ordered Al0.5In0.5Te in I222
functional: DFT-LDA
V/N: 28.4 Å³/atom